hexagonal Ca2CuAuP2 (space group #187) by r2SCAN meta-GGA -> unscreened plasma frequency 1.05 eV, root-mean-square Fermi velocity 2.87 ×10⁵ m/s, electrical resistivity times electron MFP 164 ×10⁻¹⁶ Ω m², lowest free-carrier plasma energy 0.58 eV, ω_p,max 1.22 eV, figure of merit ρλ along the optimal transport axis 138 ×10⁻¹⁶ Ω m²
trigonal RbTlNiCl6 (space group #149) by r2SCAN+U+rVV10 -> ΔE_f -1.23 eV atom⁻¹